DFT results

1. rocksalt TiC, (111)-plane biaxial strain: +3%, cell clamped out of plane: PET-OMat-S (machine-learned potential) strain energy 30.86 meV per atom, average in-plane stress (tensile positive) 15.49 GPa
2. TiPtSi$_2$ (Pmn2$_1$), (001) in-plane biaxial strain of +2%: PET-MAD-S 1.6 (machine-learned potential) strain energy 9.106 meV per atom, average in-plane stress (tensile positive) 4.539 GPa